Computed values

Formula  System  Theory  Remark  Result
zircon-type hafnium orthosilicate  nearest-neighbor Ti_Hf–H_i pair, charge +1, atom: Ti with 8 O at 1.91 to 2.33 Å, part of the defect  HSE06 ΔSCF on r2SCAN geometries  such values missed their lab check, which had only other elements  core-level Ti 2p binding-energy shift (relative to Ti on Hf's site at charge 0) 0.36 eV
M-phase (P21/c) ZrO2 (001) film with 6 layers of metal ions and vacuum on both sides  1 Ce_Zr in a bare 2×1 cell of 54 Å², dopants in the first cation layer  r2SCAN+rVV10  not checked against measurements; the k-mesh can miss a band edge  ionisation energy (face near the dopants) 7.58 eV; ionisation energy (far face) 8.11 eV; electron affinity (face near the dopants) 5.39 eV; electron affinity (far face) 5.92 eV; calculated band gap (counting any surface states) 2.20 eV
O vacancy in the vicinity of the a-SiO2/a-Al2O3 interface  2.6 Å from interface 1 on the amorphous Al2O3 side  HISS  one site in one model; a nearby site is lower; a lower state of another sort isn't counted; a lower structure may be missing; the same calculation in HSE06 missed its lab check  transition level above valence band of amorphous Al2O3 (+2/+1) 3.51 eV
a-ZrSiO4  reaction Si-O + H2 → Si-H + H-O of one molecule with one Si-O bond, one site chosen for a low-lying TS, bond length 1.61 Å, attacked Si neighbors: 4 O, leaving O neighbors: 1 Si + 1 Zr, Si–O–Zr angle: 126°  PBE0-D3(BJ) on r2SCAN+rVV10 geometries  the same calculation in r2SCAN+rVV10 missed its lab check on reaction energies; a learned potential made the glass; the search is unsure in glasses with a metal; the attacked bond doesn't fully break  reaction energy (from the free gas and the empty glass, negative if favourable) 0.89 eV
complex of one oxygen vacancy and 2 hydrogen atoms near the interface of amorphous HfO2 on single-layer WS2  1.1 Å from interface 1 on the amorphous HfO2 side  HISS  one site in one model; the defect moves or rebonds away from this site; a lower structure may be missing; the passivant doesn't stay bonded at the defect; not checked against measurements  passivation reaction energy (negative if exothermic) exchanging atoms with H2 molecules (Fermi level at mid-gap of monolayer WS2) -1.24 eV
pristine Mo(110) slab  band of the scissor of CH2 bonded to two Mo and O (one mode per cell) at the reacting site after the step OMe* → H2C=O* + H* (earlier: OMe is adsorbed alone), A_cell = 1.1 nm²  PBEsol  not checked against measurements; the product may have lower forms  infrared intensity (per cell, field normal to the surface) 3.4 km/mol
rhombohedral perovskite lanthanum aluminum oxide  Pb_Al, optimal growth conditions for doping, Pb at -1.48 eV and Al at -7.22 eV on a chemical-potential scale where the pure elements are 0  r2SCAN with HSE06 band edges  not checked against measurements  formation energy with Fermi level at valence band top (charge +1) 0.49 eV; formation energy with Fermi level at valence band top (charge 0) 4.77 eV; formation energy with Fermi level at valence band top (charge -1) 8.31 eV; formation energy with Fermi level in mid gap 3.15 eV
InAlP2:Te (space group P-4m2) with Te substituting 6.25% of P, [Te_P] = 1.4×10²¹ cm⁻³  atomically ordered alloy, neutral dopants on a regular lattice, r2SCAN cell of the dopant-free crystal, SOC off  HSE06 on r2SCAN geometries  not checked against measurements  dopant scattering potential for electrons (rms matrix element times cell volume, between states 1.11 Å⁻¹ apart and 0.14 eV from the band edge) 110 eV Å³